crystal	space group	system	functional	remark	total (electronic + ionic) dielectric constant	experimental value
trigonal YScN2	P3m1	-	LDA	-	16.5	-
tetragonal GaAl2As2Sb	I-4m2	-	GGA-PBEsol	doubtful	14.3	-
tetragonal MgZn2SSe2	I-4m2	-	GGA-PBEsol	-	8.9	-
half-Heusler TiNiSi	-	-	GGA-PBEsol	doubtful	27.5	-
rhombohedral ordered Sc0.5In0.5N	R-3m	-	GGA-PBEsol	-	42.6	-
zinc-blende LiI	F-43m	-	LDA	-	4.8	LiI (Fm-3m): static permittivity 16.85
tetragonal ordered Mg0.5Cd0.5Te	P-4m2	-	GGA-PBEsol	-	9.5	-
gallium nitride (GaN)	-	(11-20) biaxial strain, ε∥ = +1.6%, ε⊥ = 0	GGA-PBEsol	-	11.0	unstrained GaN (hexagonal, P63mc): static permittivity 9 (298 K)
cesium silver antimony chloride double perovskite	-	-	GGA-PBEsol	-	12.8	-
cubic HfPdPb	F-43m	-	GGA-PBEsol	doubtful	26.1	-
rhombohedral cadmium germanium nitride (CdGeN2)	R-3m	-	GGA-PBEsol	doubtful	48.5	-
rhombohedral magnesium germanium nitride (MgGeN2)	R-3m	-	GGA-PBEsol	-	22.1	-